Crystal  Space group  System  Method  Remark  Result
hexagonal zirconium germanide Zr$_2$Ge (21$\bar{3}$1) surface  P$\bar{6}$2m, no. 189  -  r²SCAN  -  γ$_{surf}$ 1.9 J m⁻²
tetragonal thorium copper silicide ThCu$_6$Si$_2$  P4/mmm, no. 123  -  HSE  -  calculated energy band gap 0.0 eV
orthorhombic Zr$_3$SbN  Cmcm, no. 63  -  HSE  -  calculated energy band gap 0.0 eV
Mg4Ag3Tl  P4/mmm  -  r²SCAN  -  density 6.65 g/cm^3; formation energy with respect to competing phases 12 meV/atom; electronic DOS g(E$_F$) 0.29 per eV per atom
Ba2MgSeO6  Fm-3m  -  HSE  -  calculated minimum direct band gap 2.66 eV; calculated electronic band gap E$_g$ with SOC included 2.65 eV
triclinic Be$_7$Al$_8$ReSi$_8$N$_{24}$  P1, no. 1  -  r²SCAN  -  largest atomic magnetic moment 0.28 μ_B; J$_s$ 0.00 T; E(lowest non-FM order) − E(FM) -2 meV per magnetic atom
orthorhombic scandium aluminum nitride ScAl$_3$N$_4$  Amm2, no. 38  -  r²SCAN  -  V/N 11 Å³ per atom
monoclinic Zr$_5$As$_2$Te$_4$  C2/m, no. 12  -  r2SCAN+rVV10  -  formation energy per atom -1.2 eV atom⁻¹
ScZr4N5  Immm  (010) surface  r²SCAN  -  γ$_{surf}$ 1.6 J m⁻²
TaNb2W8  C2/m  -  r²SCAN  -  total magnetic moment per atom 0.0 μ_B/atom
Zn17RhW18N36  C2/m  -  r2SCANh  the magnetic order is undecided  total magnetic moment per atom 0.0 μ_B/atom
monoclinic rubidium cobalt oxide RbCo$_3$O$_6$  C2/m, no. 12  -  r²SCAN  -  density 4.39 g/cm^3; formation energy with respect to competing phases -1 meV/atom; energy of cohesion 4.57 eV atom⁻¹